| crystal | space group | system | theory | remark | substitution energy E_sub [eV] |
|---|---|---|---|---|---|
| K4BeAs2 | R-3m, #166 | Se_As, 1/8 substitution | DFT-PBEsol | - | -0.70 |
| Hf4Zr2C5 | R-3m | Nb substituting for Hf (site 1 of 2), 1 in 12 | SCAN+rVV10 | doubtful: it includes the strain energy of another functional's geometry | 0.37 |
| Föppl-structure LiO | - | Sc_Li (site 1 of 2), 1/16 substitution | PET-OMat-S (machine-learned potential) | - | -3.33 |
| γ2-Mn5Al8 | R3m, #160 | Pd_Mn (next to 6 Al and 6 Mn), 1/10 substitution | DFT (r2SCAN) | - | -1.09 |
| MgGeAs2 | I-42d | Ag substituting for Mg, 1 in 10 | DFT-PBEsol | - | 1.65 |
| Sc3Ru2Co | C2/m | Mo substituting for Ru, 1 in 8 | optPBE-vdW | doubtful: it includes the strain energy of another functional's geometry | 2.12 |
| Sr2Bi2O5 | P21/m, #11 | Zr_Bi (site 1 of 2), 1/8 substitution | MACE-MPA-0 (machine-learned potential) | - | -4.81 |
| Ta2MoAlN2 | P21/m | W substituting for Ta (site 1 of 2), 1 in 8 | DFT-PBEsol | - | 1.93 |
| TiNbWO8 | Amm2, #38 | Zr_Nb, 1/4 substitution | hybrid DFT (HSE06) | doubtful: the cell isn't fully relaxed | 0.37 |
| Ag2HgSe2 | P-1, #2 | Zn_Ag, 1/14 substitution | rMS-RPBEl | doubtful: it includes the strain energy of another functional's geometry | 0.52 |
| Cs2AlF5 | P4/mmm, #123 | Si_Al, 1/4 substitution | DFT (r2SCAN) | doubtful | 4.46 |
| 1T-VSe2 | P-3m1, #164 | Si_Se, 1/18 substitution | r2SCAN+D3(BJ) | doubtful: it includes the strain energy of another functional's geometry | 2.68 |